## BeP2 (C2/c, monoclinic)
DFT (r2SCAN) results
K0: 95 GPa

## Sr2PdIn3 (Cm, monoclinic)
DFT (r2SCAN) results
magnetic moment per atom: 0.00 μB per atom

## Ba2Mg3F10 (C2/m, monoclinic)
DFT (r2SCAN) results
magnetic moment per atom: 0.00 μB per atom

## CdAlBiTe(01-18) surface (R3m, rhombohedral)
r2SCAN+rVV10 results
E_surf: 0.48 J/m2

## HfIr2Zn (Fm-3m, cubic)
DFT (r2SCAN) results
K0: 231 GPa

## Sc3Ag4Zn2 (Cccm, orthorhombic)
r2SCAN+rVV10 results
theoretical density: 7.10 g/cm3
formation energy ΔEcp relative to the most competing phases: 95 meV per atom
crystal binding energy relative to isolated atoms: 3.42 eV per atom
electronic DOS g(EF): 0.55 per eV per atom

## fergusonite NdNbO4, temperature: 300, grain: 20
Boltzmann equation in PET-OMat, on a structure that the potential relaxed and DFT didn't results
mean phonon thermal conductivity κph at 300 K and 20 nm grain size from the Boltzmann transport equation with a machine-learned interatomic potential: 2.33 W/(m K)

## In2GeS (I-42d, tetragonal)
hybrid DFT (HSE06) results
computed minimum direct energy gap: 0.59 eV
computed fundamental gap including spin–orbit effects: 0.57 eV
theoretical density: 4.98 g/cm3
formation energy ΔEcp relative to the most competing phases: 37 meV per atom

## Zn2Sn2Sb3P (C2, monoclinic)
DFT (r2SCAN) results
K0: 53 GPa

## CsPrS2(10-11) surface (P63/mmc, hexagonal)
r2SCAN+rVV10 results
E_surf: 0.64 J/m2

## Sm2Sn2O7 (Fd-3m, cubic)
DFT (r2SCAN) results
V/N: 13.3 Å^3/atom

## MnWO4 (P2/c, monoclinic), temperature: 300
Boltzmann equation in the hybrid HSE06 results
remark: without scattering by spins
direction-averaged lattice thermal conductivity κ_lat at 300 K from the HSE06 phonon BTE: 4.41 W/(m K)
lattice contribution to the thermal conductivity at 300 K, minimized over direction (Boltzmann equation, HSE06 hybrid functional): 2.73 W/(m K)
HSE06 Boltzmann-transport lattice thermal conductivity anisotropy (highest/lowest direction) at 300 K: 2.35

## CaBe2Ge2-type SmNi2As2(101) surface, spin-unpolarized
DFT (r2SCAN) results
E_surf: 1.10 J/m2

## CaBi4O9 (P2/c, monoclinic)
DFT (r2SCAN) results
lattice contribution to the thermal conductivity along a at 300 K (Boltzmann transport, r2SCAN functional): 1.48 W/(m K)
b-axis lattice thermal conductivity at 300 K from the Boltzmann transport equation with r2SCAN: 1.38 W/(m K)
lattice contribution to the c-axis thermal conductivity at 300 K from Boltzmann transport theory at the r2SCAN level: 1.81 W/(m K)
cutoff MFP giving half of the total lattice thermal conductivity at 300 K by the BTE with the r2SCAN meta-GGA: 19.1 nm
isotopically pure average lattice thermal conductivity at 300 K (r2SCAN, BTE): 1.56 W/(m K)
r2SCAN BTE 4ph share of heat-carrying phonon scattering at T = 300 K: 9.7 %

## SrCa2Si2As4 (C2/c)
hybrid DFT (HSE06) results
computed energy band gap: 1.50 eV

## Sc8N5(10-17) surface (R-3m, rhombohedral)
DFT (r2SCAN) results
electron work function: 3.08 eV